With SevenNet-l3i5+D3(BJ) (machine-learned potential), we obtain for sodium lanthanum sulfide (NaLaS2) (I4_1/amd, No. 141) a V/N of 24.5 Å³/atom.